Bi₂Sn₂Sr₇ in R3̄m, temperature: 900, bands: hse06, carriers: holes, doping: 19; strained cells' levels (r²SCAN, without spin-orbit coupling); deformation potential constant for holes 2.1 eV
MgTe9 in C2, temperature: 600, bands: hse06, carriers: holes, doping: 19; strained cells' levels (r²SCAN, without spin-orbit coupling); deformation potential constant for holes 1.9 eV